Computed values

the gas-phase abstraction Ir(acac)3 + OH → Ir(CH3C(O)CHC(CH2)O)(acac)2 + H2O (acac: acetylacetonate) was studied in ωB97X-D3(BJ), where its C-H distance (reacting bond in the first reactant) equals 1.10 Å, its C-H Mayer bond order (reacting bond in the first reactant) equals 0.96, its Hirshfeld charge on the Ir in the first reactant equals 0.36 e and its Hirshfeld charge on the C at the reaction site in the first reactant equals -0.11 e.

the reactant complex of the gas-phase abstraction Rh(C2H4)2(acac) + NH2 → Rh(CH3C(O)CHC(CH2)O)(C2H4)2 + NH3 (doublet; acac: acetylacetonate) was studied in ωB97X-D3(BJ), where its C-H distance (bond that the reaction breaks) equals 1.10 Å, its C-H Mayer bond order (bond that the reaction breaks) equals 0.95, its N-H distance (bond that the reaction forms) equals 4.54 Å and its N-H Mayer bond order (bond that the reaction forms) equals 0.00.

the product complex of the gas-phase abstraction Cu(iPr-amd) + NH2 → Cu(CH3CH(CH3)NC(CH3)NC(CH3)CH3) + NH3 (doublet; iPr-amd: N,N'-diisopropylacetamidinate) was studied in ωB97X-D3(BJ), where its C-H distance (bond that the reaction breaks) equals 3.33 Å, its C-H Mayer bond order (bond that the reaction breaks) equals 0.00, its N-H distance (bond that the reaction forms) equals 1.02 Å and its N-H Mayer bond order (bond that the reaction forms) equals 0.96.

Within ωB97X-D3(BJ), the product complex of the gas-phase abstraction Sc(N(CH3)2)3 + NH2 → Sc(CH3NCH2)(N(CH3)2)2 + NH3 (doublet) is found to have a C-H distance (bond that the reaction breaks) of 4.22 Å, a C-H Mayer bond order (bond that the reaction breaks) of 0.00, a N-H distance (bond that the reaction forms) of 1.02 Å and a N-H Mayer bond order (bond that the reaction forms) of 0.96.

the product complex of the gas-phase abstraction Ga(C2H5)3 + O → Ga(C2H4)(C2H5)2 + OH (triplet) was studied in ωB97X-D3(BJ), where its C-H distance (bond that the reaction breaks) equals 3.03 Å, its C-H Mayer bond order (bond that the reaction breaks) equals 0.00, its O-H distance (bond that the reaction forms) equals 0.96 Å and its O-H Mayer bond order (bond that the reaction forms) equals 0.95.

the transition state of the gas-phase abstraction Sc(Me-amd)Cp2 + H → Sc(CH3NC(CH3)NCH2)Cp2 + H2 (doublet path; Me-amd: N,N'-dimethylacetamidinate) was studied in ωB97X-D3(BJ), where its C-H distance (breaking bond) equals 1.24 Å, its C-H Mayer bond order (breaking bond) equals 0.65, its H-H distance (forming bond) equals 1.11 Å and its H-H Mayer bond order (forming bond) equals 0.30.

Within ωB97X-D3(BJ), the gas-phase abstraction reaction of Pt(CH$_3$)$_2$(CO)$_2$ with OH to give Pt(CH$_2$)(CH$_3$)(CO)$_2$ and H$_2$O is found to have a C-H distance (reacting bond in the first reactant) of 1.10 Å, a C-H Mayer bond order (reacting bond in the first reactant) of 0.95, a Hirshfeld charge on the Pt in the first reactant of 0.27 e and a Hirshfeld charge on the C at the reaction site in the first reactant of -0.26 e.

the gas-phase reaction Co(tmeda)Cl$_2$ + NH$_2$ → Co(CH$_3$N(CH$_3$)CH$_2$CHN(CH$_3$)CH$_3$)Cl$_2$ + NH$_3$ (tmeda: tetramethylethylenediamine) was studied in ωB97X-D3(BJ), where its C-H distance (reacting bond in the first reactant) equals 1.11 Å, its C-H Mayer bond order (reacting bond in the first reactant) equals 0.93, its Hirshfeld charge on the Co in the first reactant equals 0.26 e and its Hirshfeld charge on the C at the reaction site in the first reactant equals -0.02 e.